DFT results

Task: estimate the DFT (PBEsol) result for Ra3Bi4O12 [P4/mmm].
Answer: formation energy -1.6 eV per atom

Q: What does r2SCAN+rVV10 give for the hafnium carbide HfC [P6_3/mmc]?
A: The formation energy is -1.1 eV per atom.
In experiments on HfC (B1, Fm-3m), the formation enthalpy is -230.3 kJ/mol, or -1.193 eV/atom (298 K).

Task: estimate the DFT (r2SCAN) result for the titanium copper carbide Ti2CuC [P6_3/mmc].
Answer: formation energy -0.5 eV per atom

Task: estimate the DFT (r2SCAN) result for DyGa intermetallic [Cmcm].
Answer: formation energy -0.8 eV per atom

Q: What does DFT (r2SCAN) give for the titanium rhenium technetium telluride TiReTcTe [P4/nmm]?
A: The formation energy is 0.0 eV per atom.

Q: What does r2SCAN+rVV10 give for PbAs2Po4 [C2/m]?
A: The formation energy is 0.0 eV per atom.

Task: estimate the r2SCAN+rVV10 result for Hg2GeSe4 [I-42m].
Answer: formation energy -0.3 eV per atom

Task: estimate the DFT (r2SCAN) result for the lithium titanium nitride Li2Ti3N4 [R-3m].
Answer: formation energy -1.5 eV per atom

Task: estimate the DFT (r2SCAN) result for the scandium palladium silicide ScPd2Si [Cmcm].
Answer: formation energy -0.9 eV per atom

Q: What does DFT (PBEsol) give for the nickel palladium phosphide NiPdP4 [P2/m]?
A: The formation energy is -0.5 eV per atom.

Q: What does hybrid DFT (HSE06) give for SrMn2Bi2 intermetallic [P-3m1]?
A: The formation energy is -0.5 eV per atom.

Q: What does DFT (r2SCAN) give for In6Se2S5 [P-1]?
A: The formation energy is -0.6 eV per atom.

Q: What does r2SCAN+rVV10 give for TbPbSn2 intermetallic [P4/mmm]?
A: The formation energy is -0.4 eV per atom.

Task: estimate the DFT (r2SCAN) result for the vanadium iron silicide VFeSi4 [P6_222].
Answer: formation energy -0.2 eV per atom

Q: What does DFT (r2SCAN) give for the magnesium titanium tantalum nitride Mg4Ti3TaN8 [R-3m]?
A: The formation energy is -1.5 eV per atom.

Q: What does DFT (r2SCAN) give for Ac4AsS3 [C2/m]?
A: The formation energy is -2.2 eV per atom.